DFT results

| compound | space group | case | method | remark | result |
|---|---|---|---|---|---|
| Y₃HfN₄ | Cmmm | - | r2SCAN | - | theoretical density 7.60 g/cm3; formation energy with respect to competing phases 10 meV atom⁻¹; crystal binding energy relative to isolated atoms 6.70 eV/atom; DOS at the Fermi level 0.14 per eV per atom |
| Bi₅Se₅S₂ | C2/m | - | r2SCAN+rVV10 | - | theoretical density 7.44 g/cm3; formation energy with respect to competing phases 62 meV atom⁻¹; crystal binding energy relative to isolated atoms 3.07 eV/atom; DOS at the Fermi level 0.30 per eV per atom |
| wurtzite ZnO | P6₃mc | (101̄0) slab | the study of adsorption in HSE06+D4 (starting from r2SCAN's structures) | at this coverage | energy change on hydrogen adsorption using the HSE06 hybrid functional with Grimme's D4 dispersion 0.31 eV |
| NdNiRu | Imma | (011) slab | r2SCAN | - | E_surf 1.5 J/m² |
| Na₂ZnSi₂O₆ | Fdd2 | - | r2SCAN | - | separation between the STH level and the top of the valence band 2.18 eV; hole self-trapping energy 0.868 eV |
| AgIn₁₆Nb₁₅O₄₈ | P1 | - | r2SCAN+rVV10 | - | G-modulus 24 GPa; elastic modulus 61 GPa |
| BaHfN₂ | P4/nmm | - | r2SCAN+rVV10 | - | ΔH_f -1.6 eV/atom |
| YSc₁₅In₁₆S₄₈ | P1 | - | HSE06+D3 | - | net magnetic moment μ 0.0 μB per atom |
| Ca3Al2N4 | P212121 | (100) surface | r2SCAN | - | E_surf 1.6 J/m² |
| Sr3Al2O6 | I4/mmm | gap: HSE06, wavelength: 589, thickness: 500 | r2SCAN with independent particles and HSE06's gap, at 589 nm | - | index of refraction at λ = 589 nm (if hν is below the direct bandgap) 1.82; birefringence at 589 nm (if below the direct band gap) 0.026 |
| NiRhGe | Pnma | (210) slab, NSP calculation | r2SCAN | - | work function Φ 4.9 eV |
| Rb2CdSnTe4 | I-42m | - | the study of doping limits (r2SCAN, against HSE06's band edges) | - | n-type doping limit (E_CBM − E_F) -0.05 eV |
| Cd2Sn3O8 | C2/m | - | r2SCAN | - | ΔH_f -1.7 eV/atom |
| Ra2CuScO4 | P4/mmm | - | HSE06 | - | theoretical VBM–CBM gap 3.6 eV |
| sulvanite-type Cu₃TaS₄ | - | - | r2SCAN | - | theoretical density 5.01 g/cm3; formation energy with respect to competing phases -64 meV atom⁻¹; crystal binding energy relative to isolated atoms 4.65 eV/atom |
| LaVO₄ | I4₁/a | - | r2SCAN | - | G-modulus 48 GPa; elastic modulus 128 GPa |
| Sr₃Lu₄O₉ | R3 | site: Sr1 | an estimate of Ce³⁺'s light (r2SCAN+U ΔSCF and a learned potential's force constants) | - | estimated Ce³⁺ Stokes shift 0.64 eV; estimated bandwidth of each component of the Ce³⁺ emission doublet at room temperature 329 meV |
| Zr₄BN₂ | C2/m | - | r2SCAN+rVV10 | - | G-modulus 115 GPa; elastic modulus 283 GPa |
| CsLuCdTe3 | Cmcm | - | r2SCAN+rVV10 | - | G-modulus 15 GPa; elastic modulus 38 GPa |
| MgZrGa₂ | P4/mmm | - | r2SCAN | - | ΔH_f -0.5 eV/atom |
| La₃Pd₄P₄ | Immm | (103) slab | r2SCAN | - | E_surf 1.1 J/m² |
| YZr₃N₄ | C2/m | (101) slab | r2SCAN | on (101), O next to Zr, H to N | r²SCAN co-adsorption energy of adjacent H₂O fragments -1.09 eV |
| Pd₂P₂O₇ | C2/c | start: r²SCAN | G0W0 from r2SCAN | - | smallest direct energy gap from single-shot GW with r²SCAN orbitals and eigenvalues 3.03 eV; E_g,dir − E_g (G0W0 on r2SCAN) 0.07 eV |
| LiZn₂GaSe₄ | I4̄2m | - | r2SCAN+rVV10 | - | average volume per atom 23 Å³ per atom |
| CdSnSbAs | I212121 | - | r2SCAN+rVV10 | - | mean surface energy of the equilibrium morphology 0.60 J/m²; Wulff shape flatness 1.004; elongation of the equilibrium morphology 1.03; sphericity of the Wulff shape 0.96; 5 nm particle formation energy 0.049 eV/atom |
| Ca₅Ga₂As₆ | Pbam | interstitial hydrogen (Hᵢ) | r2SCAN+rVV10, against HSE06's band edges | - | ΔE_form(H_i, q = +1) at the VBM 1.21 eV |
| TiP₂S₆ | Fdd2 | - | HSE06 | - | theoretical VBM–CBM gap 2.4 eV |
| Li₂SrSiO₄ | P3₁21 | (101̄0) slab | r2SCAN | - | VBM depth below vacuum 4.5 eV |
| gamma-TiAl | P4/mmm | - | r2SCAN | - | transport spin polarization (negative if minority spins dominate) 0.00 %; smallest principal plasma frequency 3.68 eV; max. eigenvalue of the ω_p tensor 4.50 eV; electron mean free path–resistivity product λρ_0 11.1 10⁻¹⁶ Ω m²; (ρλ)_min (best transport axis) 10.1 10⁻¹⁶ Ω m²; resistivity–mean free path product along the least favorable axis 13.8 10⁻¹⁶ Ω m² |
| Ti₄AlC₃ | P6₃/mmc | interstitial nitrogen (Nᵢ) | r2SCAN | - | E_b of one added N atom 1.49 eV; volume change on inserting one N atom 0.4 Å^3; change in total magnetic moment of the cell on adding one N atom 0.00 μB |
| Y2Ge | Pnma | - | r2SCAN | - | theoretical density 5.34 g/cm3; formation energy with respect to competing phases 60 meV atom⁻¹; crystal binding energy relative to isolated atoms 4.80 eV/atom; DOS at the Fermi level 0.36 per eV per atom |
| Pt2Sn | I4/mmm | - | r2SCAN | - | incompressibility 170 GPa |